Simulation summary

Formula; Symmetry; System; Method; Remark; Result
rutile-type RuO2; -; (100) facet, 6.7 Å film; SevenNet-0 (machine-learned potential); -; surface energy γ 1.43 J/m^2
Hf1 S1 Se1; Cm, no. 8; -; DFT-r2SCAN; doubtful: it includes the strain energy of another functional's geometry; formation energy from the elements -1.68 eV atom⁻¹